DFT results

HCl-covered rutile SnO2(110) (3.1 HCl/nm², initially bare), 1.29 nm² supercell by HSE06//r2SCAN+rVV10 (remark: sensitive to the slab's thickness) -> valence band maximum of the slab's upper half relative to vacuum -8.60 eV, LUMO level of the upper half of the slab relative to vacuum -5.45 eV
OH-terminated α-cristobalite SiO2(101) with 4.9 single Si-OH groups per nm², band of the C-C stretch of CH bonded to two C and Hf (mixed with the bend of CH bonded to two C and Hf; the 2nd highest in wavenumber of 3 such; 6 modes per cell) at the reacting site after the step O-H* + Hf(MeCp)2Me(OMe) → O-Hf(MeCp)2(OMe)* + CH4, 1.6 nm² surface cell by rev-vdW-DF2 (remark: such values missed their lab check in r2SCAN+rVV10; the product may have lower forms) -> intensity-weighted band center in the harmonic approximation 1380 1/cm
pristine Cu(111), reaction [C2H5O]* + Hf(OtBu)4 → OtBu* + [C2H5O]Hf(OtBu)3 (Hf(OtBu)4 = tetrakis(tert-butoxo)hafnium) at a full inhibitor layer of ethanol (bound by EtOH → C2H5O* + ½ H2; 4.7 per nm²), less one molecule per cell,, surface cell area 1.48 nm² by rev-vdW-DF2//r2SCAN+rVV10 (remark: not checked against measurements) -> ΔE_rxn (separated reactants → adsorbed products) -0.74 eV, energy of the separated products relative to the separated reactants 0.12 eV
SnCl4 adsorbed on Ru(0001) precovered with 1 ML H in fcc hollows, not dissociated, surface concentration 0.99E14 cm-2 by r2SCAN+rVV10 -> Bader net charge on the adsorbed molecule or its fragments -0.02 e, work function change upon adsorption -0.05 eV
the gas-phase ion-pair formation e⁻ + TaF5(C2H4) → TaF5⁻ + C2H4⁺ + e⁻ by B2GP-PLYP-D3(BJ)//ωB97X-D3(BJ) (remark: not checked against measurements) -> thermochemical threshold at 0 K 9.64 eV
fluorinated (-111) facet of m-ZrO2 carrying 18.0 F per square nanometre, reaction Zr* + 4 F* + HCl(g) → Zr vacancy + ZrF3Cl(g) + HF(g) at a top Zr atom (originally bonded to already come out onto the surface, 6.4 Å from its site, and has 6 F), surface: rebuilt, cell area: 1.33 nm² by HSE06-D3(BJ)//r2SCAN+rVV10 (remark: r2SCAN+rVV10 missed its lab check on which materials etch; the surface has many rebuilt forms, and lower ones may exist; the surface is metastable, as it has a lower form) -> total reaction energy per atom removed 2.60 eV
Pca2₁ ZrO2 with 6.25% Sc on cation sites, compensated by vacancies on 1.56% of O sites, film orientation (001), biaxial strain +3%, one Zr30Sc2O63 SQS, switching path: uniform, via tetragonal by r2SCAN (remark: not checked against measurements; the tetragonal structure is no minimum here, so the path may pass by others) -> total energy change on polarization reversal with the dopant configuration frozen 5.9 meV per formula unit, spontaneous polarisation along c, taken as half the switched charge 34.1 μC cm⁻²
gas-phase dissociation GaMe2(NSi2H6)⁺ → GaMe(NSi2H6) + CH3⁺ by ωB97M-V//ωB97X-D3(BJ) (remark: not checked against measurements) -> energy of dissociation at 0 K 4.45 eV
the reaction Mo(N(CH3)2)* → Mo(CH3NCH2)* + H* on Mo(321) by r2SCAN+rVV10//rev-vdW-DF2 (remark: this method puts whole depositions too far uphill) -> energy of reaction with all species adsorbed separately -0.87 eV
4H-SiC, complex formed by a N interstitial defect and an O interstitial defect (N_{i}–O_{i}), 4H polytype, charge +2, spin 1/2, about Cs symmetry, nucleus: C with 4 Si at 1.77 to 1.91 Å, 2.78 Å from the atom with the most spin, mean of 2 alike by DD-PBE0 on HSE06 geometries -> isotropic ¹³C hyperfine coupling constant 17.0 MHz, dipolar ¹³C hyperfine coupling constant T (A∥ = a_iso + 2T) 2.89 MHz, spin-up minus spin-down electron count in the atom's Voronoi cell 0.026 electrons
cubic AlP, Si interstitial defect (Si_{i}) by G0W0 from r2SCAN + r2SCAN relaxation energies (remark: a lower state may be missing; a charge may not be stable; not converged with the cell's size; not checked against measurements) -> E(2+/+) - E_VBM 1.55 eV, E(+/0) - E_VBM 1.74 eV
Si(100)-(2×1), with one H on each dimer atom, etch step (*Si)2(*SiH)SiH + HCl(g) → (*Si)2SiHCl + *SiH2 (HCl breaking the Si-Si dimer bond; doped with P; P in place of a subsurface Si, two bonds from the site), 1.18 nm² cell by r2SCAN+rVV10 -> Δμ⊥ per cell (initial surface → TS, outward positive) -0.69 e Å, partial atomic charge (Hirshfeld) of the reacting Cl in the transition structure -0.21 e, partial atomic charge (Hirshfeld) of the reacting H in the transition structure -0.03 e
gaseous Mo(O)H⁺, triplet, cation of: hydridooxomolybdenum by r2SCAN-D4//ωB97X-D3(BJ) (remark: the singlet is spin-contaminated, so the true gap may differ much) -> relative electronic energy of the singlet (triplet = 0) 0.16 eV
aqueous [Cd(C4H4O6)(H2O)5], capped trigonal prismatic, singlet, ligand bound by 1 alcohol OH and 1 carboxyl O, protonated at alcohol O and coordinated alcohol O; ligand, in any protonation state: L-tartrate by ωB97M-V/SMD//B3LYP-D4 with 12 explicit outer waters -> net IAO charge on the outer-sphere waters 0.11 e
near-interface Sn_Ga in a-SiO2/a-InGaZnO4 (model 2), d_int = 2.5 Å (in a-InGaZnO4, from interface #1) by HSE06 (remark: one site in one model; shallow levels aren't counted; includes a wider rearrangement of the stack) -> thermodynamically stable charge state for all Fermi levels in the gap of amorphous InGaZnO4 1 e
tetragonal (P42/nmc) ZrO2 with Al on 6.25% of the cation sites and compensating vacancies on 1.56% of the O sites, with the dopants filling adjacent cation planes in turn, normal to the polar phase's b axis, stress-free, Zr30Al2O63 cell by LDA (remark: the same calculation in r2SCAN+rVV10 missed its lab check) -> mean static dielectric constant at fixed strain 32.2, smallest principal static relative permittivity, strain-clamped 30.1, middle eigenvalue of the static dielectric tensor at fixed strain 30.4, greatest principal value of the static relative permittivity tensor at zero strain change 35.9